Computed values

Formula; Case; Functional; Remark; Magnitude of the electrostatic potential step across a lone H-MoSeTe layer on this lattice [V]; Change in electrostatic potential difference across the slab (vacuum above minus vacuum below) [mV]; Switchable P_2D (half the absolute change in vertical dipole per area) [pC/m]; Interlayer Eb (AbA BaB) [meV/Å²]; Sliding energy barrier from AbA BaB stacking [meV per unit cell]; Sliding barrier per area (initial stacking AbA BaB) [meV/Å²]
a bilayer of H-MoSeTe (Se-Mo-Te from the bottom) sliding from AbA BaB to AbA CbC stacking; sites lettered from the bottom, anions in capitals; r²SCAN+rVV10; not checked against measurements; 0.788; -46.2; 0.205; 22.33; 30.38; 3.002